First-principles data

Mo(N(CH3)2)2 adsorbed on Mo/Si-terminated tetragonal MoSi2(110) | rev-vdW-DF2 | nearest surface Si distance from adsorbate Mo: 2.35 Å | minimum Mo-Mo bond length between adsorbate and surface: 2.91 Å | nearest surface Mo distance from adsorbate N: 2.23 Å | adsorbate Mo–N bond length: 2.14 Å | adsorbate C–N bond length: 1.47 Å